Simulation summary

Q: What does r2SCAN give for monoclinic La4Ge5Si2 (P2/m)?
A: The calculated E_gap is 0.00 eV.

Q: What does HSE06 give for monoclinic Ce3Th4O14 (C2/m)?
A: The calculated min. direct gap is 3.48 eV.